First-principles data

r2SCAN, harmonic predicts that BaO₃ [#41] has a lowest zone-centre optical mode frequency calculated with r2SCAN (negative if imaginary) of 44 1/cm, an ω_max(Γ) (r2SCAN, no LO-TO splitting) of 916 1/cm, a r2SCAN frequency of the softest cell-doubling mode (imaginary shown as negative) of 47 1/cm, a largest imaginary phonon frequency (r2SCAN, given as negative, 0 if none) of 0 1/cm, an upper limit of the r2SCAN phonon spectrum of 916 1/cm and a ⟨ωph⟩ (r2SCAN) of 305 1/cm.